Simulation summary

Pd4GeSi3 (Pm)
functional: PBE
enthalpy of formation: -0.51 eV per atom

Ni3Sn2Bi2 (Cm)
functional: SevenNet-0 (machine-learned potential)
enthalpy of formation: -0.13 eV per atom

GaAl3O6 (R32), ordered R32 structure with 50% unlike-atom pairs
functional: PBE+D3
remark: doubtful: it includes the strain energy of another functional's geometry
enthalpy of formation: -2.76 eV per atom

BaCdSb2 (I4/mmm)
functional: PBE
enthalpy of formation: -0.61 eV per atom

Mg2WGeO6 (R3)
functional: PBE
enthalpy of formation: -2.15 eV per atom

InGa3B2P6 (P-4m2)
functional: PBE
remark: doubtful: it includes the strain energy of another functional's geometry
enthalpy of formation: -0.17 eV per atom

YBiAl2O6 (I-42m)
functional: PBEsol
enthalpy of formation: -2.93 eV per atom

antifluorite Na2O
functional: PBEsol
remark: doubtful: it includes the strain energy of another functional's geometry
enthalpy of formation: -1.21 eV per atom
experimental value: formation enthalpy -414.22 kJ/mol (298.15 K)

Hg5SeTe4 (Imm2)
functional: r2SCAN
enthalpy of formation: -0.20 eV per atom

Pt5SSe5Te4 (P3m1)
functional: PBE+D3(BJ)
enthalpy of formation: -0.37 eV per atom

Cs2IBr (P4/mmm)
functional: SCAN
enthalpy of formation: -2.00 eV per atom

FeTe (Fm-3m)
functional: MACE-MPA-0 (machine-learned potential)
remark: not the ground state; doubtful: it includes the strain energy of another functional's geometry
enthalpy of formation: 0.32 eV per atom